r²SCAN+U+rVV10 predicts that Cu$_{2}$O$_{5}$Y$_{2}$ [Pna2$_{1}$] (remark: the magnetic order is undecided) has a net moment of 0.00 μB per atom.